Simulation summary

[SevenNet-l3i5 (machine-learned potential)] tetragonal ReMoO6 (P4/nmm): polycrystalline shear modulus in the Voigt-Reuss-Hill approximation = 72.01 GPa, Hill Young's modulus E_H = 183.2 GPa, largest normal-mode wavenumber at the simulation cell's Brillouin-zone center = 885.8 1/cm, VRH Poisson's ratio = 0.272, polycrystalline longitudinal sound velocity = 6.445 km s⁻¹, polycrystalline shear wave velocity = 3.607 km s⁻¹
[r²SCAN] tetragonal GeWO5 (I4mm): cell volume per atom = 16.0 A^3/atom
[PET-MAD-S 1.6 (machine-learned potential)] orthorhombic Pb3HfZr2S9 (Cmmm) (remark: without LO-TO splitting): highest phonon wavenumber at q = 0 (without LO–TO splitting) = 475 1/cm
[GGA-PBE] rhombohedral Li2NbAsO6 (R3): lowest zone-centre optic mode frequency (negative when imaginary) = 151.9 1/cm
[r²SCAN] orthorhombic indium monochloride (InCl) (Cmcm), uniaxial strain ε = +1.2% along [010]: theoretical E_gap = 1.01 eV
[GGA-PBEsol] cubic sodium tetrathiophosphate (Na3PS4) (I-43m): static ε_r = 11.3
[GGA-PBE] orthorhombic ordered TiSi0.5Ge0.5 (Pmmm), (001) biaxial strain, ε = +0.5%: lattice parameter a = 3.680 Å, b = 3.802 Å, c lattice constant = 4.429 Å, mass per unit volume = 5.264 g/cc, mean nearest-neighbor separation = 2.646 Å, shortest Ge–X distance (X in the first shell) = 2.646 Å
[WC] cubic CoMn (Pm-3m): magnetic moment per atom = 2.02 μB/atom